First-principles data

| Compound | Symmetry | Case | Theory | Remark | Result |
|---|---|---|---|---|---|
| Ag2MnSbSe4 | Pmn2_1 | - | r²SCAN+rVV10 | - | density of states within about 0.4 eV of the Fermi level 0.227 states/eV per atom; spin polarisation near the Fermi level 20.98 %; largest spin moment on one atom 4.248 μB |
| B4As3P | P-43m | - | MACE-MPA-0 (machine-learned potential) | - | shear modulus (Hill average) 83.44 GPa; Young's modulus (Hill average) 215.8 GPa; highest zone-centre vibration of the computed cell 570.8 cm⁻¹; energy of mixing from BP and BAs in the F-43m structure 2.260 meV/atom; Poisson's ratio (Hill average) 0.293; Vickers hardness (empirical estimate) 12.60 GPa |
| tetragonal ADA (H6AsNO4) | - | point defect Sn(As), 1/4 substitution | AM05 | doubtful: it includes the strain energy of another functional's geometry | substitution energy 2.30 eV |
| ZrNbSe4 | P2/m | isolated sheet, 2-layer slab | PBEsol+DMFT | - | calculated band gap 0.00 eV |
| L12 MnPt3 | Pm-3m | Pb substituting for Mn, 1 in 8 | r²SCAN | doubtful | density of states within about 0.4 eV of the Fermi level 0.683 states/eV per atom |
| ordered ZnS0.75Te0.25 | R3m | (11-20)-oriented surface, d_slab = 3.9 Å | r²SCAN+D3(BJ)-ATM | - | ionization potential 6.11 eV |
| Co2Ag | P-3m1 | (10-10)-oriented surface, d_slab = 4.5 Å | GGA-PBEsol | - | work function 4.82 eV |
| GaAl4NAs4 | Cm | - | r²SCAN | - | lattice constant a 12.71 Å; lattice constant b 3.828 Å; lattice constant c 9.398 Å |
| BaReF6 | R-3m | (11-20) surface, 3.7 Å film | r²SCAN+rVV10 | - | calculated band gap 2.46 eV |
| FeCr2Se4 | C2/m | (110)-oriented surface, d_slab = 10.2 Å | r²SCAN | - | magnetic moment 1.21 μB/atom |
| Co2PtNi | I4/mmm | (100) surface, 3.6 Å film | r²SCAN+rVV10 | - | magnetic moment 1.34 μB/atom |
| TaFePd14 | P4/mmm | neutral Fe-on-Pd antisite (site 4 of 5), 32-atom cell | r²SCAN | - | density of states within about 0.4 eV of the Fermi level 0.799 states/eV per atom; spin polarisation near the Fermi level -16.15 %; net spin moment of the cell 12.52 μB; largest spin moment on one atom 3.473 μB |